Calculated properties

compound & symmetry & system & functional & remark & result \\
\hline
tetragonal CsNbO$_{2}$F$_{2}$ & P4/mmm & gap: HSE06, wavelength: 589, thickness: 500 & an independent-particle absorption spectrum (r²SCAN+rVV10, shifted to HSE06's gap) & - & theoretical blueshift of the optical absorption onset from the electronic band gap 1.03 eV; variation of the optical absorption onset with polarisation 1.26 eV; absorption coefficient at 589 nm 0.00 per μm; theoretical maximum solar cell efficiency for a film 500 nm thick 0.4 %; n at 589 nm 1.97; birefringence at 589 nm 0.382 \\
monoclinic LiAgNb$_{2}$O$_{6}$ & Cc & gap: HSE06, wavelength: 1310, thickness: 500 & an independent-particle absorption spectrum (r²SCAN+rVV10, shifted to HSE06's gap) & - & theoretical blueshift of the optical absorption onset from the electronic band gap 0.18 eV; n at 1310 nm 2.33; birefringence at 1310 nm 0.054 \\
CaAuCl3 & P2/m & gap: HSE06, wavelength: 589, thickness: 500 & an independent-particle absorption spectrum (r²SCAN+rVV10, shifted to HSE06's gap) & - & theoretical blueshift of the optical absorption onset from the electronic band gap 0.58 eV; n at 589 nm 1.81; birefringence at 589 nm 0.186 \\
SbSBr & P21/m & gap: own, wavelength: 589, thickness: 500 & r²SCAN+D4 & - & theoretical blueshift of the optical absorption onset from the electronic band gap 0.51 eV; theoretical Kane energy parameter of the lowest vertical band-to-band transition 0.00 eV; variation of the optical absorption onset with polarisation 0.14 eV; absorption coefficient at 589 nm 0.33 per μm; theoretical maximum solar cell efficiency for a film 500 nm thick 14.9 %; n at 589 nm 3.24 \\
monoclinic K$_{2}$Lu$_{2}$HfO$_{6}$ & C2/m & gap: HSE06, wavelength: 589, thickness: 500 & an independent-particle absorption spectrum (r²SCAN+rVV10, shifted to HSE06's gap) & - & theoretical blueshift of the optical absorption onset from the electronic band gap 0.08 eV; variation of the optical absorption onset with polarisation 0.20 eV; absorption coefficient at 589 nm 0.00 per μm; theoretical maximum solar cell efficiency for a film 500 nm thick 0.0 %; n at 589 nm 1.83; birefringence at 589 nm 0.104 \\
rhombohedral HoBiCd$_{2}$O$_{6}$ & R3 & gap: HSE06, wavelength: 589, thickness: 500 & an independent-particle absorption spectrum (PBE, shifted to HSE06's gap) & 4f levels left out & theoretical blueshift of the optical absorption onset from the electronic band gap 0.55 eV; variation of the optical absorption onset with polarisation 0.10 eV; absorption coefficient at 589 nm 0.00 per μm; theoretical maximum solar cell efficiency for a film 500 nm thick 3.8 %; n at 589 nm 2.25; birefringence at 589 nm 0.050 \\
baddeleyite-type ScOF & - & gap: HSE06, wavelength: 589, thickness: 500 & an independent-particle absorption spectrum (r²SCAN, shifted to HSE06's gap) & - & theoretical blueshift of the optical absorption onset from the electronic band gap 0.14 eV; variation of the optical absorption onset with polarisation 0.51 eV; absorption coefficient at 589 nm 0.00 per μm; theoretical maximum solar cell efficiency for a film 500 nm thick 0.0 %; n at 589 nm 1.84; birefringence at 589 nm 0.114 \\
trigonal CaZn$_{2}$P$_{2}$ & P$\bar{3}$m1 & gap: HSE06, wavelength: 589, thickness: 500 & an independent-particle absorption spectrum (r²SCAN, shifted to HSE06's gap) & - & theoretical blueshift of the optical absorption onset from the electronic band gap 1.10 eV; variation of the optical absorption onset with polarisation 0.18 eV; absorption coefficient at 589 nm 0.11 per μm; theoretical maximum solar cell efficiency for a film 500 nm thick 7.6 %; n at 589 nm 3.38; birefringence at 589 nm 0.015 \\